The etch step (*O)3Si(OH) + HF(g) → (*O)2SiF(OH) + *OH (HF breaking the Si-O back bond) on amorphous SiO2 with 1.4 free OH per nm² (at the Si that starts bonded to O at 1.62, O at 1.64, O at 1.64 and O at 1.66 Å, whose 1.64 Å bond breaks, 1.45 nm² cell) was studied in r2SCAN+rVV10 (remark: one patch of a glass that a learned potential made; one site of one small amorphous model; the surface is metastable, as it has a lower form), where its d(Si–F) of the new bond in the product equals 1.61 Å and its d(O–H) of the new bond in the product equals 0.97 Å.
A Ta atom (in Cl3H2NTa; bonded to N and 3 Cl, and to N of the surface) of the adsorbed product of the step N-TaCl4* + NH3 → N-TaCl3(NH2)* + HCl (earlier: TaCl5 binds at N-H and loses Cl as HCl) on NH₂/NH-terminated β-Si₃N₄(0001) with 6.0 NH₂ nm⁻² and 6.0 NH nm⁻² (areal coverage of 0.67 per square nanometer) was studied in r2SCAN ΔSCF on r2SCAN+rVV10 geometries (remark: not checked against measurements; the product may have lower forms; less sure for a transition metal in a compound), where its Ta 4f7/2 chemical shift referenced to the tantalum atom bonded to 5 Cl in the free TaCl₅ molecule equals -4.67 eV, its initial-state part of BE(Ta 4f7/2) − BE(4f7/2 of Ta bonded to 5 Cl in TaCl₅ gas) equals -3.68 eV and its final-state component ΔE_final of the Ta 4f7/2 shift from Ta bonded to 5 Cl in TaCl₅ gas equals -0.99 eV.
Within r2SCAN ΔSCF on r2SCAN+rVV10 geometries, an F atom (bonded to Zr; accepting an H bond from O; one of 3 alike) of intact adsorbed ZrF4 on hydroxylated α-Al₂O₃(0001) (15.3 bridging OH/nm²) (areal coverage of 0.73 per square nanometer) (remark: not checked against measurements) is found to have a F 1s BE shift (reference: F attached to Zr in ZrF₄ vapor) of -4.09 eV, an initial-state component of the F 1s binding energy shift with respect to F bound to Zr in gaseous ZrF₄ of -2.98 eV and a final-state effect on the F 1s core-electron binding energy shift from F bonded to Zr in gaseous ZrF₄ of -1.11 eV.
The reaction [C11H19O2]* + HfCp(NMe2)3 → NMe2* + [C11H19O2]Hf(C5H5)(NMe2)2* (HfCp(NMe2)3 = (cyclopentadienyl)tris(dimethylamido)hafnium) at a full inhibitor layer of 2,2,6,6-tetramethyl-3,5-heptanedione (enol) (bound by Hthd + OH* → C11H19O2* + H2O; 1.7 per nm²), less one molecule per cell, on amorphous HfO₂ with 6.7×10¹⁴ OH/cm² (1.19 nm² slab cell, gas phase at 10 Pa) was studied in transition-state theory on rev-vdW-DF2//r2SCAN+rVV10 (remark: not checked against measurements; a product has no bond to the surface, and might desorb; from a constrained structure, not a true saddle; one patch of a glass that a learned potential made; with estimated vibrations), where its lg(r_net / s⁻¹) per site, competing pathways excluded, T = 150 °C equals -25.3, its lg(r_net / s⁻¹) per site, competing pathways excluded, T = 250 °C equals -21.3 and its lg(r_net / s⁻¹) per site, competing pathways excluded, T = 350 °C equals -18.6.
Within harmonic transition-state theory on r2SCAN+rVV10//rev-vdW-DF2, CF₄* → CF₃* + F* on Ir(111) (remark: the same calculation in rev-vdW-DF2 missed its lab check on barriers) is found to have a 200 °C forward rate constant, log10(k/s⁻¹) of -8.0, a 300 °C forward rate constant, log10(k/s⁻¹) of -4.3, a 400 °C forward rate constant, log10(k/s⁻¹) of -1.7, a log10 of the backward rate constant in site⁻¹ s⁻¹ at 300 °C and unit coverages of -6.4 and a log10 of the fraction of gas-phase collisions with the surface that lead to reaction at 300 °C of -16.9.
Within HSE06 ΔSCF on r2SCAN+rVV10 geometries, a C atom (in CF; bonded to F, and to O and Ga of the surface) of reacted CF2 (split into CF (on Ga and O) and F (on Ga and Zn)) on bare non-crystalline InGaZnO₄ (areal coverage of 0.86 per square nanometer) (remark: its lab check passed, but had no case like this; one small patch, and a learned potential made the glass; other products may be lower; less sure, as electrons probably drifted into a level that the hole pulls down) is found to have an E_B(C 1s) (adsorbate-free surface E_vac = 0, calibrated to one experimental line) of 295.78 eV.
The reaction Hf(NMe2)4 → Hf(NMe2)3* + NMe2* (Hf(NMe2)4 = tetrakis(dimethylamido)hafnium) at a full inhibitor layer of 3-hexyne (bound by hexyne → C6H9* + ½ H2; 3.0 per nm²), less one molecule per cell, on bare (111) face of platinum (cell footprint 1.67 nm²) was studied in r2SCAN+rVV10 (remark: an unconfirmed saddle), where its transition-state Bader charge of the reacting Pt atom equals -0.27 e, its transition-state Bader charge of the reacting Hf atom equals 2.36 e and its transition-state Bader charge of the reacting N atom equals -1.00 e.
Within r2SCAN on r2SCAN+rVV10 geometries, Ba substituting for Al at the 180° domain wall on (101̄0) in wurtzite AlN (inversion domain boundary of zigzag IDB* type, charge state -1, wall area per defect 93 Å²) (remark: not checked against measurements; a deeper place may be missing; uncorrected for its images' field, which can attract the wall) is found to have a binding energy of the defect to the domain wall, positive for attraction of 0.118 eV.
gaseous ReF4 (name: rhenium tetrafluoride) was studied in PBE0-D3(BJ)//ωB97X-D3(BJ) (remark: not checked against measurements; a ground state's spin is unsure), where its adiabatic electron affinity E_ea equals 2.89 eV and its vertical detachment energy (VDE) of the anion equals 3.05 eV.
the polar dissociation of an isolated RuH(CO) molecule to RuH⁻ and CO⁺ by electron impact was studied in B2GP-PLYP-D3(BJ)//ωB97X-D3(BJ) (remark: not checked against measurements), where its thermodynamic threshold energy at 0 K equals 15.89 eV.
Within r2SCAN with HSE06 band edges, a N atom occupying a P lattice site (N_P) in gallium(III) phosphide (GaP) (at the chemical-potential limit giving the lowest formation energy, Δμ(N) = -1.3 eV, Δμ(P) = -1.05 eV (elemental references)) (remark: not checked against measurements) is found to have an E_f(q = 0, E_F = E_VBM) of 1.41 eV and an E_form (E_F at midgap) of 1.41 eV.
The band of the in-plane vibration of H bonded to three Ru (the higher in wavenumber of 2 such; 6 modes per cell) on Ru(0001), with a full layer of H in fcc hollows (cell covering 1.0 square nanometres) was studied in r2SCAN+rVV10 (remark: such values missed their lab check in r2SCAN+rVV10), where its intensity-weighted band center in the harmonic approximation equals 945 cm⁻¹ and its ν̃_harm with H replaced by ²H equals 669 cm⁻¹.
Within r2SCAN, an O atom (bonded to 1 In, 2 Ga and 1 Zn; 3.47 Å from the defect) at interstitial H (charge -1; as a hydroxyl; nearest metals Ga at 2.4 Å, Ga at 2.5 Å, Ga at 2.5 Å, Ga at 2.7 Å and In at 3.3 Å) in non-crystalline In–Ga–Zn oxide with [In]:[Ga]:[Zn] = 1:3:2 (remark: not checked against measurements; a learned potential made the glass; it may ionize in a larger cell; metals trap two of the electrons, and in HSE06 such forms are almost never as stable as charge +1; without the cell's charged background, about 0.2 eV higher per unit of positive charge; with the core hole its sign may differ) is found to have an initial-state ΔBE(O 1s) vs. the O mean in the defect-free film of 0.25 eV and a change in the atom's initial-state O 1s binding energy on introducing the defect of 0.06 eV.
Within r2SCAN, the Σ3 (111)[1-10] symmetric tilt grain boundary in bcc Mo (pulled along its normal at 0 K with the lateral lattice held, 30-site bicrystal 4.5 Å across at its narrowest with boundaries 14 Å apart, 520 eV cutoff, strain counted from the clean bicrystal's length) is found to have a distance between the Mo-Mo neighbours that the load stretches most (at the highest stress) of 3.70 Å, a radius of the largest void, to the nearest nucleus (at the highest stress) of 2.5 Å and a largest lateral slip between neighbouring atoms (at the highest stress) of 0.3 Å.
An O atom (bonded to 4 In; 2.45 Å from the defect) at interstitial H (charge -1; as H on metal; nearest metals In at 1.8 Å, In at 2.3 Å, In at 2.5 Å, In at 2.5 Å and In at 3.2 Å) in a-In₂O₃ was studied in HSE06 on r2SCAN geometries (remark: such values missed their lab check; a learned potential made the glass; usually not the lowest form at this charge), where its electric quadrupole coupling constant C_Q of the O-17 nucleus equals 2.06 MHz.
Within r2SCAN+rVV10, ML SnSe (structure type: SnS) (at +4% strain along the zigzag axis with the other axis held, in a form with the polar displacement turned along the zigzag axis, on the polar form's lattice) (remark: not checked against measurements) is found to have an energy relative to the polar phase of 44.31 meV per 4-atom cell.
The cell's unreacted Si-H bonds (3, held in place) around the step O-H* + HfCl4 → O-HfCl3* + HCl on (OH + H)/Si(100)-(2×1) with one pair on every dimer and all pairs oriented alike along the row (cell covering 1.2 square nanometres) was studied in PBEsol Born charges (remark: not checked against measurements; rough, from few k-points), where its combined infrared band strength of their stretches prior to the step, for polarisation normal to the surface equals 41 km/mol.
the aqueous conversion of [Si(C2H3O2)(OH)3] (tetrahedral, singlet, ligand bound by 1 carboxyl O) to [Si(C2H3O2)(OH)3(H2O)] (trigonal bipyramidal, singlet, ligand bound by 1 carboxyl O) (balanced by liquid water; ligand, in any protonation state: acetate) was studied in LC-ωPBE-D3(BJ)/SMD//B3LYP-D4 with no outer waters (remark: not checked against measurements), where its standard-state Gibbs free energy change (25 °C) equals 39.4 kJ mol⁻¹.
An O atom (neighbours Zn at 1.95 Å (which has 4 O), Zn at 2.13 Å (4 O), In at 2.18 Å (5 O), In at 2.30 Å (6 O); 2.21 Å from the defect) at an O vacancy (charge +2; the missing O was bonded to 1 In and 4 Zn; nearest metals Zn at 2.0 Å, Zn at 2.0 Å, In at 2.3 Å, Zn at 2.8 Å and Zn at 2.9 Å) in amorphous InZnO_x (In/Zn = 1/3) (broadening of 1 eV, energy axis shifted so the ZnO peak matches experiment) was studied in LAK with a full core hole on r2SCAN geometries (remark: not checked against measurements; a learned potential made the glass), where its oxygen K-edge photoabsorption cross section at peak 1 of 3 equals 1.20 Mb, its maximum cross-section σ_max of O K-edge absorption peak 2 of 3 equals 0.80 Mb and its O K-edge absorption cross section at the 3rd of 3 peaks equals 0.40 Mb.
Within LDA, wurtzite Al0.67Sc0.33N with Ga on 16.7% of the cation sites ((0001) film at 0% biaxial strain, one quasi-random Al24Sc16Ga8N48 cell) (remark: not checked against measurements) is found to have an open-circuit LA velocity along c, v_L^D of 8.05 km/s.
a freestanding (110)-oriented monoclinic Hf₀.₅Zr₀.₅O₂ (P21/c) thin film with a thickness of 5 cation layers (Hf and Zr alternating from plane to plane, clean and uncapped) was studied in r2SCAN+rVV10 (remark: not checked against measurements), where its cation sublattice layer spacing L1–L2 (L1 at the face with the higher vacuum level E_vac) equals 1.869 Å, its cation sublattice layer spacing L2–L3 (L1 at the face with the higher vacuum level E_vac) equals 1.602 Å, its cation sublattice layer spacing L3–L4 (L1 at the face with the higher vacuum level E_vac) equals 2.195 Å and its cation sublattice layer spacing L4–L5 (L1 at the face with the higher vacuum level E_vac) equals 1.310 Å.
single F adatom on a freestanding 1T-ZrS₂ monolayer was studied in HSE06 (remark: depends on the cell's size; not checked against measurements), where its binding energy of the free neutral atom to the sheet (positive if bound) equals 2.02 eV.
Within r2SCAN+rVV10, Sc-doped wurtzite AlN with Sc on 8.33% of cation sites ((0001) film, equibiaxial strain +1%, one SQS realization, cell contents Al₄₄Sc₄N₄₈) is found to have a ρ of 3.269 g/cc, an effective frequency of polar phonons polarised perpendicular to c of 646 cm⁻¹ and an effective polar phonon frequency (∥ c) of 572 cm⁻¹.
Within PBE0-D3(BJ)//ωB97X-D3(BJ), the gas-phase dissociative electron attachment e⁻ + Nb(O)Me2 → NbMe2 + O⁻ (remark: not checked against measurements) is found to have a thermodynamic threshold energy at 0 K of 6.17 eV.